{"compound": "ordered Ta0.5Nb0.5C", "space_group": "P4/mmm", "method": "PBEsol", "density of states within about 0.2 eV of the Fermi level [states/eV per atom]": 0.329, "mean Fermi velocity [10⁵ m/s]": 8.654}
{"compound": "B2 AlNi", "method": "optB88-vdW", "density of states within about 0.2 eV of the Fermi level [states/eV per atom]": 0.414, "mean Fermi velocity [10⁵ m/s]": 7.444}
{"compound": "Ag3Al", "space_group": "Fm-3m", "method": "AM05", "density of states within about 0.2 eV of the Fermi level [states/eV per atom]": 0.263, "mean Fermi velocity [10⁵ m/s]": 13.44}
{"compound": "Ta2Nb2WB5", "space_group": "R-3m", "system": "on the lattice of Ta2Nb2WC5", "method": "PBE", "density of states within about 0.2 eV of the Fermi level [states/eV per atom]": 0.238}
{"compound": "TiW", "space_group": "Pm-3m", "system": "-0.5% biaxial strain parallel to (001)", "method": "PW91", "density of states within about 0.2 eV of the Fermi level [states/eV per atom]": 1.690, "mean Fermi velocity [10⁵ m/s]": 4.403, "energy relative to the unstrained cell [meV/atom]": 0.313, "mean in-plane stress, positive in tension [GPa]": -0.808}
{"compound": "bcc Cr", "method": "PBE", "remark": "doubtful", "density of states within about 0.2 eV of the Fermi level [states/eV per atom]": 0.706, "mean Fermi velocity [10⁵ m/s]": 5.215, "shear modulus (Hill average) [GPa]": 133.8, "Young's modulus (Hill average) [GPa]": 342.9, "elastic constant C11 [GPa]": 509.6, "elastic constant C12 [GPa]": 137.4, "experiment": "shear modulus 121 GPa (isotropic-solid value), Young's modulus 279 GPa (bcc), C11 346 GPa (single crystal), C12 67.8 GPa (bcc, single crystal, 298 K)"}
{"compound": "NiPtSi2", "space_group": "P4mm", "method": "WC", "density of states within about 0.2 eV of the Fermi level [states/eV per atom]": 0.249, "mean Fermi velocity [10⁵ m/s]": 5.772}
{"compound": "AlB2N2P", "space_group": "Imm2", "method": "r2SCAN", "density of states within about 0.2 eV of the Fermi level [states/eV per atom]": 0.091}
{"compound": "Ge2NiRu", "space_group": "P4/mmm", "system": "+3% equibiaxial strain in (001), other strain components zero", "method": "WC", "density of states within about 0.2 eV of the Fermi level [states/eV per atom]": 0.673}
{"compound": "NbWTe4", "space_group": "P-6m2", "method": "LAK", "density of states within about 0.2 eV of the Fermi level [states/eV per atom]": 0.501}
{"compound": "hcp Hf", "method": "RPBE", "density of states within about 0.2 eV of the Fermi level [states/eV per atom]": 0.795, "Drude plasma energy (mean over directions) [eV]": 4.094, "Drude plasma energy (in the basal plane) [eV]": 4.044, "Drude plasma energy (along c) [eV]": 4.194, "resistivity times mean free path, ρλ (mean over directions) [10⁻¹⁶ Ω m²]": 14.04, "resistivity times mean free path, ρλ (in the basal plane) [10⁻¹⁶ Ω m²]": 15.16}
{"compound": "Co2Ni2PdPt", "space_group": "P3m1", "system": "uniaxially strained by +1.6% along [0001], zero transverse strain", "method": "r2SCAN+rVV10", "density of states within about 0.2 eV of the Fermi level [states/eV per atom]": 0.998, "spin polarisation near the Fermi level [%]": -70.55, "largest spin moment on one atom [μB]": 2.119}